According to GFN1-xTB (tight binding), orthorhombic NbMo₃S₈ (No. 44) (+0.8% biaxial strain in the (010) plane) has a theoretical band-gap energy of 0.0 eV.